Calculated properties

Task: estimate the r²SCAN result for Co2Sn3Te3(10-11) [R-3] (terminated by a half layer of Sn2Te2 over SnTe2).
Answer: work function φ 4.8 eV

Task: estimate the r²SCAN result for CaCr2Al10(210) [P4/nmm] (terminated by Al (out of 4 Al) over Cr (out of CrAl), Al (out of CrAl), 3 Al (out of 4 Al) and 2 Al).
Answer: work function φ 4.2 eV

Task: estimate the r²SCAN result for Ti6In2O(110) [C2/m] (terminated by TiIn over 2 Ti).
Answer: work function φ 4.3 eV

Q: What does r²SCAN give for Li2Nd2Si3(010) [Cmcm] (terminated by a half layer of Nd over 2 Li)?
A: The work function φ is 2.8 eV.

Q: What does r²SCAN give for the (110) surface of ZrMn4Al8 [I4/mmm] (ending in half a plane of Mn over 2 Al)?
A: The work function φ is 4.1 eV.

Task: estimate the r²SCAN result for Ti2VPd(001) [P4/mmm] (terminated by Pd over Ti).
Answer: work function φ 4.4 eV

Q: What does r²SCAN give for Ho2Ni2In(110) [Cmmm] (terminated by Ho over Ni)?
A: The work function φ is 3.1 eV.

Q: What does r²SCAN give for MgPt5As(100) [P4/mmm] (terminated by Pt3As over MgPt2)?
A: The work function φ is 5.2 eV.